Computed values

Task: estimate the r2SCAN meta-GGA result for Gd2Co3Si5 in Ibam, orthorhombic.
Answer: electrons per atom (filled shells, Gd 5d) 2.5, band centre from the Fermi level (filled shells, Gd 5d) -3.10 eV, electrons per atom (filled shells, Gd 4f) 7.1, band centre from the Fermi level (filled shells, Gd 4f) -4.68 eV, electrons per atom (filled shells, Co 3d) 8.0 and band centre from the Fermi level (filled shells, Co 3d) -1.84 eV